According to PBE+D3(BJ), a sheet of MnZnPCl (R3m) (2 layers) (remark: not the ground state; doubtful) has an electron work function of 4.61 eV.